Calculated properties

Crystal & Space group & Functional & Remark & Enthalpy of mixing ΔH_mix from the P3m1 end members HfZr₃Sb₂P₂ and ScZr₃Sb₂P₂ [meV/atom] \\
\hline
HfScZr₆Sb₄P₄ & No. 8 & HSE & doubtful: it includes the strain energy of another functional's geometry & -3.049 \\